First-principles data

With DD-PBE0, we obtain for interstitial O in amorphous In-Zn oxide (In:Zn = 1:1) (at a site where it rests at charge 0 as a peroxide ion, with O bonded to Zn at 1.94 Å, In at 2.22 Å, Zn at 2.38 Å, and O bonded to Zn at 1.95 Å, In at 2.28 Å, Zn at 2.47 Å, Fermi level at the conduction band minimum, against ½O2) (remark: a learned potential made the glass; not checked against measurements, and a related check on crystals missed; one site in one model) a formation energy (charge 0) of 1.03 eV and a formation energy (charge -2) of -0.58 eV. With HSE06 on r2SCAN geometries, we obtain for InGaZnO4 (R3m) with Ge on 11.1% of the Zn sites (1.4×10²¹ cm⁻³) (crystal with Ga and Zn in separate layers, periodic array of neutral dopants, at the undoped r2SCAN lattice, no spin-orbit coupling) (remark: not checked against measurements) a band velocity relative to the undoped band's (corrected for the array's band folding, at the Fermi surface) of 1.09, a spectral weight kept by the unfolded band (at the Fermi surface) of 93 %, a share of the band on Ge (at the Fermi surface) of 2.8 % and a share of the band on the replaced atom before doping (at the Fermi surface) of 1.2 %. Calculations on the gas-phase dissociative ionization e⁻ + Rh(SiH3)(CO)2 → Rh(SiH3)(CO) + CO⁺ + 2 e⁻ with CCSD(T)//ωB97X-D3(BJ) (remark: not checked against measurements) yield a thermochemical threshold energy at 0 K of 15.50 eV. With r2SCAN+rVV10, we obtain for ordinary Ge–Ge bond in the vicinity of the Ge(001)/GeO2 interface (1.1 Å into the Ge from interface 1, total charge 0, reaction: Ge-Ge + HF → Ge-F + H-Ge) (remark: one path at one site in one model; not checked against measurements) a reaction energy (final less initial state) of 1.26 eV.